LAK gives B₄Ir₃Sc (P6₃/m) (r2SCAN structure) a mean Fermi velocity v_F of 4.42 ×10⁵ m/s.
PBEsol + Boltzmann transport with electron-phonon scattering gives NiSi (Pmmn) (axes a < b < c) (remark: the same calculation in r2SCAN missed its lab check on Hall coefficients for a constant mean free path) an ordinary Hall coefficient R_0 at 295 K in a weak field parallel to a (negative for electron-like carriers) of 1.26 ×10⁻¹⁰ m³/C, an ordinary R_H (B ∥ b, B → 0, 295 K) of -1.77 ×10⁻¹⁰ m³/C, an ordinary weak-field Hall coefficient at 295 K with the field along the c axis (negative for electron-like carriers) of 1.36 ×10⁻¹⁰ m³/C, an ordinary Hall effect (OHE) coefficient averaged over orientations at 295 K (weak field, negative for electrons) of 0.281 ×10⁻¹⁰ m³/C and a 295 K Hall mobility calculated from directional means (phonon scattering only) of 3.1 cm² V⁻¹ s⁻¹.
RPBE + defect scattering theory gives the W(Si) defect in RuSi (Pm3̄m) (remark: not checked against measurements; spin-orbit coupling would change it) a dρ_0/dc (c → 0) of 15.0 μΩ cm per at.%.
HSE predicts that Zr on Hf's site next to interstitial H in monoclinic HfO2 (P21/c) (net spin 1 μB at charge 0 and 0 μB at charge -1, in a metastable form at charge 0) (remark: one charge is never the lowest (negative U); such values missed their lab check) has a lattice relaxation energy in charge state 0, starting from the relaxed structure of charge state -1 of 1.61 eV, a S (q = 0, from the q = -1 geometry) of 44, an effective mode energy in charge state 0, one-dimensional 0/-1 configuration coordinate of 33 meV, a lattice relaxation energy in charge state -1, starting from the relaxed structure of charge state 0 of 2.05 eV, a S (q = -1, from the q = 0 geometry) of 43 and an effective mode energy in charge state -1, one-dimensional 0/-1 configuration coordinate of 45 meV.
ωB97M-V//ωB97X-D3(BJ) gives the gas-phase dissociation Hdmae⁺ → (CH3)2NCH2CH2 + OH⁺ (parent molecule: 2-dimethylaminoethanol) (remark: not checked against measurements) a reaction energy for dissociation at 0 K of 9.45 eV.
rev-vdW-DF2 gives solid Ga(C9H22N3Si)(Me)2 (C9H22N3Si has SMILES [CH2-][Si](C)(C)C1N(C)CN(C)CN1C) (molecular crystal, space group P21/c, 4 formula units per primitive cell) a ρ_calc of 1.286 g/cc and a lattice repeat distance along the unique axis of 19.371 Å.
r²SCAN+rVV10 predicts that a Sn monomer on Mo(110) (remark: this method missed its lab check on barriers) has a surface migration energy by the hopping mechanism, easiest direction of 0.451 eV.
RPBE on r²SCAN geometries gives the γ-line for a rigid shift of 1/6[112̄] on the (111) plane of AlTi (P4/mmm) (remark: not checked against measurements) an unstable stacking fault energy γ_usf with relaxation only normal to the slip plane of 317 mJ/m² and a GSFE at full slip (normal relaxation only) of 185 mJ/m².
r²SCAN+rVV10 predicts that the reaction Ru(chd)(CO)3 → Ru(chd)(CO)2* + CO (Ru(chd)(CO)3 = tricarbonyl(1,3-cyclohexadiene)ruthenium) on hydroxylated m-ZrO₂(1̄11) slab carrying 4.5 bridging OH per nm² (1.33 nm² cell) has a length of the new Ru-O bond in the product of 2.25 Å.
CCSD(T)//ωB97X-D3(BJ) predicts that dissociative electron attachment to gas-phase TiCl₃Br yielding Cl⁻ and TiCl₂Br (remark: not checked against measurements; some of this molecule's thresholds have a large triples correction) has a reaction threshold energy from thermochemistry at 0 K of 0.46 eV.
r²SCAN predicts that the substitutional-interstitial Mo-O pair (Mo on the Cu site) in Cu (Fm3̄m) (108-site supercell, 1.91 Å apart, sharing 4 host neighbours, O beside 5 Cu) has a minimum O-Cu distance of 1.98 Å.
HSE06 (partly with r²SCAN force constants) + T-matrix and Boltzmann transport predicts that the Sb(In) defect in ZB InP (charge +1, 1 unpaired electron, no free-carrier scattering, 1e20 defects/cm³) (remark: the same calculation in r2SCAN missed its lab check on dopants that give free carriers; leaves out scattering by the defect's spin or reorientation; from a small supercell, whose images affect the defect strongly) has an average defect scattering rate of 0.5 THz phonons from mass contrast alone of 0.00017 ns⁻¹, an average defect scattering rate of 1 THz phonons from mass contrast alone of 0.0039 ns⁻¹, an average defect scattering rate of 1.5 THz phonons from mass contrast alone of 0.044 ns⁻¹, an average defect scattering rate of 2 THz phonons from mass contrast alone of 0.38 ns⁻¹ and an average defect scattering rate of 3 THz phonons from mass contrast alone of 0.42 ns⁻¹.
PBE0-D3(BJ)//ωB97X-D3(BJ) predicts that the gas-phase dissociative electron attachment e⁻ + ZnEtPh → ZnEt⁻ + Ph (remark: not checked against measurements) has a reaction threshold energy from thermochemistry at 0 K of 2.62 eV.
r²SCAN gives a Ga atom (bonded to 4 O at 1.81 to 1.91 Å) in amorphous-phase InGaZnO₄ (defect-free, quenched sample 3) (remark: such values missed their lab check; a learned potential made the glass) a ⁷¹Ga NMR quadrupolar coupling parameter C_Q of 21.0 MHz and an asymmetry parameter of the nuclear quadrupole interaction of 0.61.
transition-state theory on r²SCAN+rVV10 gives the reaction C2H5S* + H* → EtSH at a full inhibitor layer of ethanethiol (bound by EtSH + OH* → C2H5S* + H2O; 4.5 per nm²) on OH-terminated amorphous Al₂O₃ (7.2 OH nm⁻²) (1.11 nm² cell) (remark: this method missed its lab check on layers' densities and losses; one patch of a glass that a learned potential made; the slab has a lower form; with estimated vibrations) a −k_B d ln k_des/d(1/T) of the gaseous product at 250 °C of 0.99 eV, a lg(A/s⁻¹), desorption of the gaseous product, T = 250 °C of 17.3 and a common logarithm of k_des in s⁻¹ for the volatile product at 250 °C of 7.7.
ωB97M-V//PBE0-D3(BJ) predicts that the gas-phase reaction Ca(C5Me5)2 → Ca(C5Me5) + C5Me5 (remark: not checked against measurements) has a bond dissociation enthalpy at 298 K of 354.2 kJ/mol, a Gibbs free energy change of the reaction at 298 K and 1 bar of 293 kJ/mol, a Gibbs free energy change of the reaction at 500 K and 1 bar of 248 kJ/mol and a Gibbs free energy change of the reaction at 700 K and 1 bar of 203 kJ/mol.
RPBE gives O₂Si (P3₁21) (α-quartz structure, in tension along [10-11], other stresses relaxed) (remark: the indices depend on the axes' setting, which may be turned 180° about c from the usual one) a true tensile stress at 12.5% strain of 19.7 GPa, a true tensile stress at 15% strain of 24.5 GPa, a true tensile stress at 17.5% strain of 29.2 GPa, a true tensile stress at 20% strain of 33.6 GPa, a true tensile stress at 22.5% strain of 37.4 GPa and a true tensile stress at 25% strain of 40.4 GPa.
DFT-LDA gives La/Cl co-substituted anatase TiO₂ with 1 La on the Ti sublattice and 1 Cl on the O sublattice per 8 f.u. (lowest arrangement found, stress-free) (remark: the same calculation in r2SCAN+rVV10 missed its lab check; the anatase cell is partly reconstructed; these methods wrongly put other TiO2 phases below rutile) a total energy with respect to the rutile phase of 70.3 meV per formula unit.
r²SCAN+rVV10 gives hydroxylated rutile SnO2(110), with 4.7 terminal OH and 4.7 bridging OH per nm², after replacing 7.0 OH per nm² by F (1.29 nm² cell) (remark: from a provisional projection; sensitive to the slab's thickness) a mean ICOHP of the intact Sn–O back bonds before modification, for surface Sn bonded to 1 F of the added atoms of -4.64 eV and a final-state average ICOHP of the unbroken back bonds to O of surface Sn atoms having 1 added F neighbours of -4.67 eV.
LAK on r²SCAN geometries gives an O atom (bonded to 4 In at 2.14 to 2.47 Å) in a-InGaZnO (In:Ga:Zn = 5:1:3) (defect-free, quenched sample 4) (remark: such values missed their lab check; a learned potential made the glass) a C_Q(¹⁷O) of -3.30 MHz.
a mean-field microkinetic model on optB88-vdW//rev-vdW-DF2 (worse than guessing on published processes) predicts that thermal atomic layer deposition of RhSi from cyclopentadienylbis(ethylene)rhodium(I) and then SiH₃CH₃ on the silicon-terminated RhSi(011) surface (MnP structure, b < a < c) (doses: 10 Pa for 2 s then 100 Pa for 10 s, with 5 s purges) (remark: this model missed its lab check; the model has no sink for the precursor's carbon, so any that stays limits growth; self-limited growth, with solid C favoured) has a net growth per cycle (GPC) of Rh at 300 °C of 1.2 atoms/nm² and a net growth per cycle (GPC) of Si at 300 °C of 1.6 atoms/nm².
r²SCAN gives an O atom (bonded to 4 In; 3.27 Å from the defect) at an O vacancy (charge +2; the missing O was bonded to 3 In; nearest metals In at 2.1 Å, In at 2.5 Å, In at 3.3 Å, In at 3.4 Å and In at 3.5 Å) in amorphous-phase In₂O₃ (remark: not checked against measurements; a learned potential made the glass; includes a lasting rearrangement of the glass; without the cell's charged background, about 0.2 eV higher per unit of positive charge; with the core hole its sign may differ) an O 1s BE shift (initial state only) vs. mean O BE of the defect-free film of -0.29 eV and an O 1s binding energy shift without final-state effects, relative to the same atom in the absence of the defect of -0.25 eV.
r²SCAN+rVV10 gives the reaction Al (adatom) + Si (top layer) → Al (top layer) + Si (adatom) (incorporation of an adatom) on biaxially strained (−1.5%) clean Si(001)-(2×1) (2.29 nm² cell) (remark: not checked against measurements) an E_incorp (negative if energetically favourable) of 0.03 eV.
r²SCAN+rVV10 predicts that w-AlN:Gd with Gd at 33.3% of cation sites (stress-free, one quasi-random Al32Gd16N48 cell) has an average QTAIM atomic charge of Al of 2.48 e, an average QTAIM atomic charge of Gd of 1.85 e and an average QTAIM atomic charge of N of -2.27 e.